First-principles data

With optB88-vdW on rev-vdW-DF2 geometries, we obtain for an ordered monolayer of the carboxylic acid C13H23F3O2 (R-COOH → RCOO* + H*, R = 12,12,12-trifluorododecyl, H* on a surface anion) on clean (-111) surface of monoclinic ZrO2 (Γ = 4.51 molecules nm⁻², 2/cell) (remark: this kind of calculation missed its lab check; such changes were mostly too negative) a change in work function on coating (the step in the vacuum level, with no band bending) of 1.46 eV.
With rev-vdW-DF2, we obtain for an ordered monolayer of the thiol C6HF5S (R-SH → RS* + H*, R = pentafluorophenyl, H* on a surface anion) on bare anatase TiO2(101) (3.45 molecules per nm², 2 per cell) (remark: this kind of calculation missed its lab check; such changes were mostly too negative) a change in work function on coating (the step in the vacuum level, with no band bending) of 0.81 eV.